Computed values

[r2SCAN+D3(BJ)] rock-salt KCl: CBM effective mass = 0.45 m0 [experiment: electron mass = 0.92 m_e (polaron, cyclotron resonance)]
[DFT (PBE)] CsCl-type IrAl (remark: doubtful): electronic DOS in a window of about ±0.2 eV centered on the Fermi energy = 0.255 states/eV per atom, ⟨v_F⟩ = 3.853 10⁵ m/s
[DFT (PBEsol)] rhombohedral ZnSiN₂ (R3m), +3% (112̄0) biaxial strain: cell volume per atom = 10.9 Å3/atom
[DFT (PBE)] rhombohedral MgZnO₂ (R3m): theoretical energy band gap = 1.73 eV [experiment: Mg0.5Zn0.5O (alloy): band gap = 4.5 eV (film, metastable solid solution)]